Relaxed structures from a DFT study of Y substituting for Hf at the (011) twin boundary in monoclinic HfO2

They can include metastable forms and reference structures, such as a clean host or a free molecule. Learned potentials proposed many of the starting structures, and made any amorphous part.

A periodic cell (Hf107O216Y, charge -1), relaxed in r2SCAN:
324
Lattice="9.3556 -7.3571 0 5.9847 7.3571 0 -0.0218 0.1695 32.8333" pbc="T T T"
O 9.64 -6.741 0.231
O 5.398 0.616 0.232
O 10.512 0.617 0.231
O 5.947 -1.96 1.116
O 11.061 -1.96 1.116
O 6.818 5.397 1.116
O 3.027 0.944 1.43
O 8.141 0.944 1.431
O 13.254 0.944 1.431
Hf 9.016 -5.007 1.474
O 8.325 -2.899 1.455
Hf 4.773 2.35 1.474
Hf 9.887 2.35 1.474
O 4.083 4.458 1.454
O 9.197 4.459 1.454
Hf 4.324 -0.871 1.66
Hf 9.437 -0.871 1.66
Hf 14.551 -0.871 1.66
O 10.747 -4.427 2.317
O 6.505 2.93 2.316
O 11.618 2.93 2.317
O 9.551 -6.734 2.695
O 5.309 0.623 2.695
O 10.423 0.623 2.695
Hf 6.781 -2.79 2.97
Hf 11.894 -2.79 2.97
Hf 7.652 4.567 2.97
O 2.706 -0.864 3.203
O 7.819 -0.864 3.203
O 12.933 -0.864 3.204
O 7.917 -4.649 3.367
Hf 2.064 1.169 3.357
Hf 7.177 1.169 3.357
Hf 12.291 1.169 3.357
O 3.674 2.708 3.367
O 8.788 2.708 3.367
O 5.004 -1.905 3.473
O 10.118 -1.905 3.473
O 5.875 5.452 3.473
O 10.348 -5.424 4.916
O 6.106 1.934 4.916
O 11.219 1.933 4.916
O 7.417 -2.732 4.995
O 12.53 -2.732 4.995
O 8.288 4.625 4.995
Hf 3.904 -1.237 5.067
Hf 9.017 -1.237 5.067
Hf 14.131 -1.237 5.067
O 3.238 0.799 5.153
O 8.352 0.799 5.153
O 13.465 0.799 5.153
Hf 8.558 -4.598 5.426
Hf 4.316 2.759 5.426
Hf 9.43 2.759 5.426
O 4.59 -3.004 6.035
O 9.703 -3.004 6.035
O 5.647 -0.647 5.968
O 10.76 -0.647 5.969
O 5.461 4.353 6.036
O 6.518 6.71 5.968
Hf 1.67 0.925 6.67
Hf 6.784 0.925 6.669
Hf 11.897 0.925 6.67
O 6.993 -4.492 6.914
Hf 6.357 -2.447 6.935
Hf 11.47 -2.447 6.936
O 2.75 2.865 6.914
O 7.864 2.865 6.914
Hf 7.227 4.91 6.936
O 2.81 -0.965 7.036
O 7.923 -0.965 7.036
O 13.036 -0.965 7.036
O 9.264 -5.547 7.222
O 5.021 1.81 7.221
O 10.135 1.811 7.222
O 5.219 -1.805 8.502
O 10.332 -1.805 8.502
O 6.09 5.553 8.502
O 2.318 0.964 8.686
O 7.433 0.964 8.685
O 12.546 0.965 8.686
Hf 8.128 -4.906 8.807
O 7.489 -2.861 8.812
O 12.602 -2.861 8.812
Hf 3.885 2.451 8.807
Hf 8.999 2.451 8.807
O 8.36 4.495 8.813
Hf 3.458 -0.92 9.069
Hf 8.572 -0.92 9.069
Hf 13.685 -0.92 9.068
O 9.894 -4.349 9.692
O 5.653 3.007 9.689
O 10.766 3.008 9.692
O 8.838 -6.706 9.755
O 4.596 0.651 9.754
O 9.71 0.652 9.755
Hf 5.926 -2.753 10.314
Hf 11.04 -2.754 10.316
Hf 6.797 4.602 10.315
O 1.889 -0.797 10.573
O 7.003 -0.795 10.574
O 12.116 -0.795 10.575
O 7.066 -4.625 10.729
Hf 1.223 1.241 10.676
Hf 6.337 1.24 10.676
Hf 11.45 1.242 10.677
O 2.823 2.731 10.728
O 7.938 2.729 10.729
O 4.136 -1.927 10.806
O 9.25 -1.926 10.808
O 5.005 5.428 10.805
O 9.472 -5.45 12.25
O 5.234 1.909 12.247
O 10.344 1.905 12.25
O 6.57 -2.708 12.356
O 11.68 -2.707 12.359
Hf 3.063 -1.166 12.383
Hf 8.179 -1.166 12.385
Hf 13.291 -1.166 12.383
O 7.439 4.646 12.357
O 2.417 0.867 12.521
O 7.533 0.866 12.528
O 12.646 0.869 12.525
Hf 7.704 -4.557 12.769
Hf 3.459 2.798 12.77
Hf 8.57 2.798 12.771
O 4.936 -0.621 13.028
O 10.048 -0.621 13.034
O 5.807 6.735 13.022
O 8.859 -2.927 13.401
O 4.614 4.43 13.397
O 9.73 4.429 13.397
Hf 0.801 0.869 14.076
Hf 5.911 0.874 14.08
Hf 11.029 0.874 14.076
O 11.259 -4.45 14.274
O 6.154 -4.45 14.273
Hf 5.463 -2.342 14.276
Hf 10.577 -2.341 14.285
O 7.22 -0.95 14.303
O 2.106 -0.947 14.297
O 12.332 -0.939 14.304
O 7.02 2.901 14.278
Hf 6.329 5.018 14.283
O 8.533 -5.385 14.611
O 4.274 1.957 14.587
O 9.409 1.976 14.609
O 4.855 -0.603 15.486
O 9.961 -0.587 15.49
O 5.721 6.778 15.471
Hf 7.403 -4.617 16.052
O 6.633 -2.692 16.07
O 11.762 -2.684 16.07
Hf 2.978 -1.046 16.139
Hf 8.094 -1.045 16.137
Hf 13.211 -1.037 16.139
O 1.959 0.928 16.13
O 7.101 0.942 16.136
O 12.181 0.959 16.143
Hf 3.144 2.72 16.056
Hf 8.277 2.738 16.053
O 7.518 4.668 16.056
O 4.03 -2.912 16.238
O 9.145 -2.894 16.236
O 4.919 4.482 16.218
O 4.379 1.926 17.423
O 8.525 -5.398 17.537
O 9.424 1.95 17.527
Hf 5.369 -2.55 17.799
Hf 10.507 -2.558 17.809
Hf 6.249 4.829 17.799
O 6.135 -4.513 17.942
O 11.196 -4.53 17.864
O 1.782 -1.032 17.881
O 6.894 -1.039 17.893
O 12.015 -1.02 17.882
O 7.026 2.849 17.947
Hf 0.808 0.883 18.048
Hf 5.934 0.856 18.035
Hf 11.043 0.872 18.046
O 4.368 -0.734 18.19
O 9.514 -0.717 18.224
O 14.617 -0.672 18.183
O 8.904 -3.09 19.018
O 9.787 4.258 19.029
O 4.725 4.368 19.025
Hf 7.681 -4.653 19.399
Y 3.473 2.675 19.439
Hf 8.565 2.691 19.401
O 2.248 0.733 19.642
O 7.533 0.796 19.606
O 12.563 0.808 19.608
Hf 2.96 -1.251 19.709
Hf 8.09 -1.25 19.702
Hf 13.202 -1.246 19.698
O 6.525 -2.697 19.823
O 11.605 -2.629 19.83
O 7.414 4.665 19.831
O 9.29 -5.824 19.921
O 5.135 1.322 19.898
O 10.204 1.53 19.909
O 4.253 -1.601 21.244
O 9.363 -1.596 21.247
O 5.141 5.791 21.25
O 6.999 -4.664 21.423
O 7.877 2.693 21.424
Hf 1.169 1.231 21.511
Hf 6.323 1.218 21.492
Hf 11.427 1.233 21.497
O 2.686 2.694 21.535
O 1.868 -0.79 21.647
O 6.985 -0.786 21.615
O 12.105 -0.77 21.625
Hf 5.87 -2.736 21.821
Hf 10.982 -2.742 21.827
Hf 6.739 4.621 21.822
O 9.684 -4.27 22.21
O 5.459 3.067 22.152
O 10.609 3.071 22.227
O 4.676 0.695 22.645
O 9.783 0.696 22.627
O 8.91 -6.66 22.665
Hf 8.555 -0.851 23.064
Hf 13.661 -0.852 23.069
Hf 3.438 -0.848 23.069
O 7.434 -2.805 23.298
O 12.56 -2.794 23.305
O 8.307 4.538 23.297
Hf 8.103 -4.831 23.374
Hf 3.857 2.52 23.359
Hf 8.985 2.52 23.367
O 2.311 1.042 23.512
O 7.429 1.06 23.494
O 12.526 1.066 23.493
O 5.07 -1.965 23.656
O 10.185 -1.959 23.658
O 5.933 5.372 23.659
O 9.359 -5.219 24.935
O 5.127 2.143 24.927
O 10.229 2.13 24.932
O 2.774 -0.905 25.109
O 7.887 -0.892 25.103
O 13.001 -0.884 25.109
Hf 6.323 -2.345 25.197
Hf 11.441 -2.344 25.199
Hf 7.194 5.005 25.197
O 6.988 -4.371 25.302
O 2.748 2.985 25.294
O 7.863 2.982 25.301
Hf 1.639 1.023 25.509
Hf 6.754 1.027 25.506
Hf 11.869 1.027 25.509
O 5.52 -0.521 25.945
O 10.636 -0.52 25.947
O 6.391 6.833 25.942
O 4.697 -2.897 26.358
O 9.811 -2.894 26.358
O 5.57 4.462 26.366
Hf 8.568 -4.441 26.747
Hf 4.326 2.913 26.741
Hf 9.438 2.913 26.748
O 3.207 0.954 26.968
O 8.321 0.955 26.971
O 13.436 0.958 26.974
Hf 3.883 -1.063 27.066
Hf 8.998 -1.061 27.067
Hf 14.112 -1.06 27.069
O 7.428 -2.516 27.164
O 12.541 -2.516 27.162
O 8.298 4.836 27.167
O 10.175 -5.588 27.344
O 5.934 1.768 27.34
O 11.049 1.77 27.342
O 5.125 -1.347 28.661
O 10.238 -1.347 28.662
O 5.998 6.014 28.663
O 7.926 -4.482 28.761
O 3.683 2.873 28.756
O 8.797 2.871 28.76
Hf 2.128 1.431 28.855
Hf 7.24 1.429 28.855
Hf 12.354 1.431 28.856
O 2.752 -0.622 28.966
O 7.866 -0.622 28.967
O 12.979 -0.622 28.967
Hf 6.756 -2.514 29.169
Hf 11.87 -2.515 29.168
Hf 7.627 4.843 29.169
O 5.54 -4.082 29.532
O 10.654 -4.082 29.533
O 6.411 3.275 29.53
O 0.683 0.892 30.314
O 5.795 0.891 30.312
O 10.909 0.892 30.313
Hf 4.281 -0.692 30.518
Hf 9.394 -0.692 30.52
Hf 14.508 -0.691 30.52
O 8.305 -2.669 30.627
O 4.062 4.688 30.625
O 9.175 4.688 30.625
O 3.303 1.209 30.68
O 8.416 1.208 30.681
O 13.53 1.209 30.68
Hf 9.08 -4.636 30.758
Hf 4.837 2.721 30.756
Hf 9.95 2.72 30.757
O 5.909 -1.76 31.041
O 11.023 -1.76 31.041
O 6.779 5.597 31.042
O 10.469 -4.268 32.288
O 6.227 3.088 32.286
O 11.34 3.088 32.287
O 3.146 -0.775 32.416
O 8.26 -0.775 32.417
O 13.373 -0.776 32.417
Hf 2.136 1.224 32.44
Hf 7.25 1.224 32.441
Hf 12.363 1.224 32.441
O 7.852 -4.492 32.504
Hf 7.052 -2.571 32.512
Hf 12.165 -2.571 32.512
O 3.61 2.865 32.504
O 8.723 2.865 32.504
Hf 7.923 4.786 32.512

A periodic cell (Hf107O216Y, charge -1), relaxed in r2SCAN:
324
Lattice="9.3556 -7.3571 0 5.9847 7.3571 0 -0.0218 0.1695 32.8333" pbc="T T T"
O 9.659 -6.727 0.192
O 5.417 0.63 0.192
O 10.53 0.631 0.19
O 5.966 -1.945 1.076
O 11.079 -1.945 1.076
O 6.837 5.412 1.077
Hf 9.035 -4.992 1.431
O 8.344 -2.883 1.415
O 3.045 0.962 1.389
O 8.158 0.962 1.389
O 13.272 0.962 1.389
Hf 4.793 2.366 1.43
Hf 9.906 2.366 1.431
O 4.102 4.474 1.415
O 9.216 4.474 1.415
Hf 4.342 -0.854 1.618
Hf 9.455 -0.854 1.618
Hf 14.569 -0.854 1.618
O 5.65 -4.411 2.279
O 10.763 -4.41 2.279
O 6.521 2.947 2.279
O 9.568 -6.718 2.654
O 5.326 0.64 2.654
O 10.44 0.64 2.653
Hf 6.797 -2.774 2.928
Hf 11.911 -2.774 2.928
Hf 7.669 4.583 2.928
O 2.723 -0.848 3.162
O 7.836 -0.848 3.162
O 12.95 -0.847 3.162
O 7.933 -4.632 3.326
Hf 2.081 1.186 3.314
Hf 7.194 1.186 3.315
Hf 12.308 1.186 3.315
O 3.691 2.725 3.326
O 8.805 2.725 3.326
O 5.022 -1.888 3.433
O 10.135 -1.888 3.433
O 5.893 5.469 3.433
O 10.363 -5.408 4.875
O 6.121 1.95 4.875
O 11.234 1.949 4.875
O 7.432 -2.715 4.954
O 12.545 -2.715 4.954
Hf 3.92 -1.221 5.024
Hf 9.033 -1.221 5.024
Hf 14.146 -1.221 5.024
O 8.303 4.642 4.954
O 3.253 0.816 5.111
O 8.367 0.816 5.112
O 13.48 0.816 5.112
Hf 8.573 -4.582 5.383
Hf 4.331 2.775 5.383
Hf 9.445 2.775 5.384
O 5.662 -0.631 5.927
O 10.774 -0.631 5.928
O 6.533 6.726 5.926
O 4.605 -2.987 5.994
O 9.717 -2.988 5.995
O 5.475 4.369 5.995
Hf 1.684 0.941 6.626
Hf 6.798 0.941 6.627
Hf 11.911 0.941 6.627
O 7.007 -4.476 6.873
Hf 6.372 -2.431 6.892
Hf 11.483 -2.431 6.893
O 2.764 2.88 6.872
O 7.878 2.881 6.872
Hf 7.242 4.926 6.891
O 2.825 -0.948 6.994
O 7.938 -0.948 6.995
O 13.05 -0.948 6.994
O 9.277 -5.532 7.181
O 5.035 1.825 7.179
O 10.149 1.826 7.181
O 5.233 -1.788 8.46
O 10.346 -1.787 8.461
O 6.104 5.571 8.458
O 2.33 0.981 8.644
O 7.447 0.981 8.643
O 12.557 0.982 8.645
Hf 8.14 -4.89 8.763
O 7.504 -2.844 8.769
O 12.612 -2.846 8.768
Hf 3.897 2.467 8.763
Hf 9.012 2.469 8.764
O 8.373 4.512 8.769
Hf 3.471 -0.903 9.024
Hf 8.586 -0.902 9.026
Hf 13.696 -0.905 9.024
O 9.907 -4.334 9.647
O 5.667 3.021 9.643
O 10.779 3.026 9.649
O 8.847 -6.691 9.715
O 4.607 0.668 9.713
O 9.722 0.67 9.717
Hf 5.941 -2.735 10.269
Hf 11.051 -2.739 10.272
Hf 6.805 4.62 10.268
O 1.903 -0.782 10.527
O 7.016 -0.776 10.532
O 12.127 -0.776 10.534
Hf 1.233 1.254 10.632
Hf 6.348 1.259 10.633
Hf 11.462 1.261 10.635
O 7.079 -4.605 10.688
O 2.836 2.748 10.685
O 7.95 2.748 10.686
O 4.151 -1.91 10.765
O 9.26 -1.912 10.766
O 5.005 5.43 10.754
O 9.487 -5.419 12.205
O 5.244 1.926 12.208
O 10.362 1.93 12.212
O 6.58 -2.683 12.314
O 11.687 -2.693 12.314
Hf 3.077 -1.147 12.336
Hf 8.195 -1.143 12.342
Hf 13.301 -1.144 12.336
O 7.455 4.661 12.309
O 2.431 0.885 12.476
O 7.545 0.887 12.483
O 12.661 0.89 12.486
Hf 7.714 -4.533 12.726
Hf 3.466 2.814 12.724
Hf 8.588 2.813 12.726
O 5.837 6.756 12.914
O 4.944 -0.599 12.991
O 10.062 -0.597 12.986
O 4.622 4.449 13.347
O 8.866 -2.902 13.363
O 9.738 4.45 13.363
Hf 0.794 0.879 14.014
Hf 5.928 0.894 14.037
Hf 11.047 0.891 14.043
O 6.168 -4.421 14.229
O 11.278 -4.433 14.235
Hf 5.478 -2.32 14.225
Hf 10.589 -2.319 14.238
O 2.115 -0.929 14.247
O 7.034 2.915 14.228
Hf 6.343 5.032 14.205
O 7.226 -0.921 14.262
O 12.336 -0.929 14.257
O 8.545 -5.363 14.565
O 4.296 1.98 14.565
O 9.418 1.99 14.572
O 5.706 6.767 15.338
O 9.96 -0.574 15.44
O 4.845 -0.588 15.455
Hf 7.417 -4.586 16.011
O 6.626 -2.661 16.022
O 11.751 -2.675 16.032
Hf 3.161 2.753 16.007
Hf 8.278 2.757 16.01
O 7.495 4.685 16.009
Hf 2.971 -1.033 16.084
Hf 8.101 -1.03 16.103
Hf 13.226 -1.036 16.105
O 1.946 0.949 16.093
O 7.074 0.966 16.103
O 12.196 0.988 16.087
O 4.009 -2.889 16.226
O 9.135 -2.883 16.211
O 4.898 4.458 16.19
O 8.559 -5.374 17.491
O 4.3 1.935 17.474
O 9.421 1.975 17.487
Hf 5.377 -2.525 17.763
Hf 10.511 -2.524 17.784
O 11.963 -0.973 17.8
Hf 6.255 4.808 17.753
O 6.158 -4.473 17.88
O 11.264 -4.514 17.869
O 1.818 -1.031 17.857
O 6.9 -1.015 17.85
O 7.035 2.847 17.894
O 14.658 -0.689 17.97
Hf 0.826 0.88 17.986
Hf 5.928 0.883 18.014
Hf 11.044 0.904 18.003
O 4.416 -0.7 18.219
O 9.491 -0.696 18.175
O 8.905 -3.069 18.982
O 4.731 4.204 18.967
O 9.794 4.273 19.003
Hf 3.453 2.722 19.348
Hf 7.693 -4.643 19.356
Hf 8.567 2.707 19.365
O 2.33 0.817 19.563
O 7.446 0.813 19.568
O 12.498 0.936 19.561
Hf 2.977 -1.24 19.677
Hf 8.089 -1.235 19.665
Y 13.247 -1.177 19.661
O 11.585 -2.767 19.754
O 6.53 -2.681 19.783
O 7.412 4.675 19.794
O 9.287 -5.893 19.869
O 5.075 1.521 19.878
O 10.141 1.502 19.89
O 4.282 -1.583 21.206
O 9.392 -1.576 21.194
O 5.193 5.743 21.315
O 7.04 -4.636 21.393
O 2.81 2.692 21.388
O 7.906 2.694 21.385
Hf 6.323 1.249 21.458
Hf 1.216 1.254 21.451
Hf 11.437 1.258 21.458
O 1.907 -0.757 21.578
O 7.009 -0.764 21.574
O 12.087 -0.742 21.648
Hf 5.898 -2.72 21.789
Hf 11.024 -2.712 21.763
Hf 6.771 4.632 21.814
O 9.767 -4.269 22.157
O 5.536 3.069 22.21
O 10.631 3.09 22.184
O 8.947 -6.638 22.605
O 4.698 0.705 22.604
O 9.806 0.714 22.608
Hf 3.464 -0.834 23.029
Hf 8.581 -0.836 23.023
Hf 13.704 -0.838 23.034
Hf 8.144 -4.813 23.326
O 7.467 -2.789 23.257
O 12.577 -2.802 23.259
Hf 3.891 2.536 23.33
Hf 9.005 2.532 23.332
O 8.355 4.564 23.269
O 2.329 1.077 23.45
O 7.443 1.076 23.453
O 12.571 1.102 23.46
O 10.198 -1.961 23.615
O 5.103 -1.941 23.618
O 5.979 5.398 23.668
O 9.39 -5.203 24.892
O 5.14 2.145 24.899
O 10.259 2.152 24.893
O 2.805 -0.87 25.069
O 7.914 -0.874 25.063
O 13.025 -0.876 25.072
Hf 6.353 -2.329 25.16
Hf 11.46 -2.331 25.151
Hf 7.233 5.024 25.179
O 7.021 -4.35 25.263
O 2.774 2.999 25.262
O 7.889 2.995 25.264
Hf 1.669 1.044 25.47
Hf 6.781 1.043 25.468
Hf 11.9 1.044 25.463
O 5.552 -0.506 25.913
O 10.66 -0.502 25.899
O 6.428 6.855 25.927
O 4.724 -2.878 26.319
O 9.838 -2.877 26.32
O 5.603 4.475 26.342
Hf 8.595 -4.424 26.708
Hf 4.351 2.931 26.709
Hf 9.469 2.928 26.71
O 3.235 0.972 26.937
O 8.349 0.971 26.933
O 13.464 0.974 26.932
Hf 3.914 -1.042 27.031
Hf 9.027 -1.042 27.026
Hf 14.137 -1.045 27.03
O 7.456 -2.498 27.127
O 12.565 -2.503 27.125
O 8.334 4.855 27.135
O 10.206 -5.564 27.303
O 5.961 1.784 27.306
O 11.077 1.785 27.302
O 5.152 -1.327 28.626
O 10.265 -1.327 28.623
O 6.022 6.032 28.63
O 7.951 -4.466 28.721
O 3.709 2.89 28.723
O 8.823 2.886 28.722
Hf 2.152 1.447 28.818
Hf 7.266 1.446 28.817
Hf 12.38 1.448 28.816
O 2.778 -0.604 28.931
O 7.891 -0.605 28.929
O 13.003 -0.605 28.927
Hf 6.782 -2.497 29.13
Hf 11.894 -2.497 29.128
Hf 7.651 4.861 29.133
O 5.565 -4.065 29.494
O 10.679 -4.065 29.497
O 6.438 3.291 29.498
O 0.71 0.91 30.28
O 5.823 0.909 30.28
O 10.937 0.909 30.277
Hf 4.305 -0.675 30.483
Hf 9.418 -0.675 30.481
Hf 14.532 -0.675 30.482
O 8.329 -2.651 30.587
O 3.329 1.225 30.642
O 8.442 1.224 30.642
O 13.555 1.224 30.64
O 4.086 4.707 30.587
O 9.2 4.705 30.588
Hf 9.101 -4.619 30.717
Hf 4.859 2.738 30.717
Hf 9.973 2.737 30.716
O 5.932 -1.745 31.003
O 11.045 -1.744 31.002
O 6.803 5.614 31.006
O 10.484 -4.253 32.254
O 6.242 3.103 32.254
O 11.357 3.104 32.252
O 3.167 -0.759 32.379
O 8.28 -0.759 32.379
O 13.392 -0.759 32.379
Hf 2.155 1.241 32.397
Hf 7.268 1.24 32.397
Hf 12.382 1.24 32.397
O 7.87 -4.476 32.462
Hf 7.073 -2.554 32.473
Hf 12.186 -2.554 32.472
O 3.627 2.882 32.462
O 8.741 2.881 32.462
Hf 7.945 4.803 32.474
